First-principles data

ZrTeS (P63mc); r²SCAN+rVV10; reflectance dip wavelength 440 nm; reflectance at the dip 26 %
trigonal Pb7Tl2 (P-31m); DFT-r2SCAN; reflectance dip wavelength 640 nm; reflectance at the dip 69 %
hexagonal Ga6ZrSc2 (P6/mmm); DFT-r2SCAN; reflectance dip wavelength 620 nm; reflectance at the dip 51 %
BaLaMg2 (P4/mmm); DFT-r2SCAN; reflectance dip wavelength 470 nm; reflectance at the dip 48 %
tetragonal NiSrGe3 (I4mm); DFT-r2SCAN; reflectance dip wavelength 670 nm; reflectance at the dip 51 %
trigonal Au2KRbTe2 (P-3m1); r²SCAN+rVV10; reflectance dip wavelength 660 nm; reflectance at the dip 23 %
Sc2ZnIn3 (Fmmm); DFT-r2SCAN; reflectance dip wavelength 480 nm; reflectance at the dip 49 %
Hf3RhCu2Al3 (P-62m); DFT-r2SCAN; reflectance dip wavelength 480 nm; reflectance at the dip 42 %
orthorhombic CuIr2Zr3 (Cmmm); DFT-r2SCAN; reflectance dip wavelength 430 nm; reflectance at the dip 33 %
GdNi7O12 (Im-3); r²SCAN+U; reflectance dip wavelength 560 nm; reflectance at the dip 24 %
trigonal Zn8SrBa3 (P3m1); DFT-r2SCAN; reflectance dip wavelength 450 nm; reflectance at the dip 57 %
orthorhombic Ga4CuPtSr2 (Amm2); DFT-r2SCAN; reflectance dip wavelength 490 nm; reflectance at the dip 43 %